When an Al atom (in AlCl; bonded to Cl, and to 2 O of the surface) of the adsorbed product of the step O-H* + O-AlCl2* → (O)2AlCl* + HCl (earlier: AlCl3 monomer binds at O-H and loses Cl as HCl) on Si(100)(2×1) with 0.5 ML OH and 0.5 ML H paired on each dimer, with OH confined to one side of the row (coverage 0.85 per nm²) is calculated with HSE06 ΔSCF on r2SCAN+rVV10 geometries (remark: not checked against measurements; the product may have lower forms), the Al 2p3/2 binding energy shift relative to Al bonded to 3 Cl in gas-phase AlCl<sub>3</sub> is -2.74 eV.